Calculated properties

| Crystal | System | Method | Remark | Hafnium 4f7/2 core-electron binding energy shift (ΔCEBE) from the same level in the substrate [eV] | Initial-state contribution to the Hf 4f7/2 core-level shift relative to the substrate peak [eV] | Final-state contribution to the Hf 4f7/2 core-level shift relative to the substrate peak [eV] |
|---|---|---|---|---|---|---|
| bare, unpassivated (-111) surface of the monoclinic polymorph of HfO2 | surface Hf atom (bonded to 6 O, and to C of the adsorbate; 1.4 Å below the adsorbate-free surface's top heavy atom) beside intact adsorbed Ru(EtCp)2, areal coverage of 0.76 per square nanometer | r²SCAN ΔSCF on r²SCAN+rVV10 geometries | its lab check passed, but had no case like this; less sure for a transition metal in a compound | 0.05 | 0.12 | -0.07 |